| Compound | System | Functional | Result |
|---|---|---|---|
| GaN | pair made of an Al dopant on a Ga site and a Ca dopant on a Ga site, charge +1, spin 1, about C1 symmetry, nucleus: Ga with 4 N at 1.93 to 1.96 Å, 1.96 Å from the atom with the most spin | HSE | e²qQ/h for ⁶⁹Ga 22.6 MHz; EFG asymmetry parameter η 0.19; spin-up minus spin-down electron count in the atom's Voronoi cell -0.008 electrons; PAW-sphere s spin population of the atom -0.006 electrons; N<sub>p</sub>↑ − N<sub>p</sub>↓ in the atom's PAW sphere -0.011 electrons; integrated d spin density inside the atomic PAW sphere 0.008 electrons |
| beta-Ga<sub>2</sub>O<sub>3</sub> | pair made of a Be dopant on a Ga site and a Ti dopant on a Ga site, charge +1, spin 1/2, on the Ga site with 4 O at a mean 1.84 Å and the Ga site with 6 O at a mean 2.00 Å, about Cs symmetry, nucleus: Ga with 4 O at 1.83 to 1.88 Å, 3.35 Å from the atom with the most spin, mean of 2 alike | r2SCAN on HSE06 geometries | e²qQ/h for ⁶⁹Ga 20.1 MHz; spin-up minus spin-down electron count in the atom's Voronoi cell 0.000 electrons |